Computed values

compound  symmetry  system  method  remark  result
SnLaSe (100) surface  P4/nmm  d_slab = 8.4 Å  BEEF-vdW  -  work function φ 4.24 eV
MoGeSi (100) surface  P4/nmm  d_slab = 3.4 Å  r2SCAN meta-GGA  -  surface energy 1.99 J m-2
Cr₂Ag₂O₇  P1̄  magnesium substitutional on silver (5-fold site), 1 out of 8  DD-r²SCANH  -  calculated energy separation between the highest filled and lowest empty states 1.709 eV; total spin magnetic moment of the cell 1 μB; maximum atom-resolved spin moment 0.864 μB
WNbSe₂Te₂  Cm  bismuth substitutional on selenium (site 1 of 4), 12.5% Bi doping  rev-vdW-DF2  doubtful: the cells may differ in a second way, such as a distortion that only some of them made, so their differences needn't come from the stated change  D(E) averaged from about 0.4 eV below to about 0.4 eV above E_F 0.527 states/eV per atom
RhNb₃ (110) surface  Fm3̄m  d_slab = 4.5 Å  DFT (PBEsol)  -  work function φ 4.39 eV
eldfellite (FeNaS₂O₈)  -  neutral hydrogen in an interstitial position, 36-atom supercell, elemental reference states  r2SCAN meta-GGA  not the ground state  formation energy -0.40 eV
Hg₂SSe (110) surface  I4̄2d  d_slab = 10.6 Å  DFT (PBEsol)  -  electron affinity 4.96 eV
Au₂ScMgSi₂  P6̄m2  -  r2SCAN meta-GGA  -  formation enthalpy -0.62 eV atom⁻¹
LaY5P6  C2/m  -  DFT (PBEsol)  -  formation enthalpy -1.65 eV atom⁻¹
RhIr₂ (001) surface  I4₁/amd  d_slab = 11.4 Å  HSE06 hybrid DFT  -  work function φ 5.45 eV
V₂Y₂O₇  C2/m  -  PBEsol+SOC  -  net spin moment 0.18 μB per atom
BiScSrBaO₆  R3  -  MACE-MPA-0 (machine-learned potential)  -  formation enthalpy -2.56 eV atom⁻¹
titanite-type CaGe₂O₅  C2/c  copper substitutional on germanium (4-fold site), 1 out of 8  r²SCAN+D3(BJ)-ATM  -  total spin magnetic moment of the cell 3 μB; maximum atom-resolved spin moment 1.013 μB
Ir₂Ba₂BGe₂  C2/m  neutral germanium on the boron site, 28-atom host supercell  rev-vdW-DF2  -  D(E) averaged from about 0.4 eV below to about 0.4 eV above E_F 0.416 states/eV per atom
Mn5Si3-type Y₅Si₃  -  hafnium substitutional on yttrium (8-fold site), 1 out of 20  WC  doubtful: it includes the strain energy of another functional's geometry  substitutional energy 0.36 eV
Al₃RhLa₃Ge₂  P31m  neutral lanthanum-site vacancy, 27-atom host supercell  MN12-L  -  D(E) averaged from about 0.4 eV below to about 0.4 eV above E_F 0.381 states/eV per atom
CdAg₂SiS₄  Pmn2₁  gallium substitutional on silicon, 1 out of 4  r²SCAN+rVV10  -  substitutional energy 0.87 eV
GaAlRb₂Se₃S  P1  -  PET-MAD-S 1.6 (machine-learned potential)  -  bulk elastic modulus 16 GPa
In₅PAsSb₃ (010) surface  Imm2  d_slab = 6.7 Å  r2SCAN meta-GGA  -  VBM depth below vacuum 4.78 eV
Al₄InP₅  I4̄  -  PET-OMat-S (machine-learned potential)  -  elastic stiffness c44 56.50 GPa; Poisson's ratio ν_H in the Hill approximation 0.261; hardness (Vickers, empirical estimate) 6.599 GPa; longitudinal sound speed in the polycrystalline material 6.863 km s⁻¹; polycrystalline transverse sound velocity 3.901 km s⁻¹; Θ_D (elastic) 461.9 K
RaPdO3  P63mc  Cu substituting for Pd, 1 in 6  DFT (PBEsol)  doubtful: the cell isn't fully relaxed  total spin magnetic moment of the cell 1 μB; maximum atom-resolved spin moment 0.456 μB
NiCo₃As₃S₅  R3  copper substitutional on cobalt, 1 out of 6  r²SCAN+rVV10  -  D(E) averaged from about 0.4 eV below to about 0.4 eV above E_F 0.446 states/eV per atom
full-Heusler FeCo₂Si  -  bismuth substitutional on iron, 12.5% Bi doping  mTASK  -  D(E) averaged from about 0.4 eV below to about 0.4 eV above E_F 0.160 states/eV per atom; spin polarisation near the Fermi level 62.68 %; total spin magnetic moment of the cell 45 μB; maximum atom-resolved spin moment 3.258 μB
2H-CuYO₂  -  arsenic substitutional on oxygen, 1 out of 16  r2SCAN meta-GGA  -  substitutional energy 5.70 eV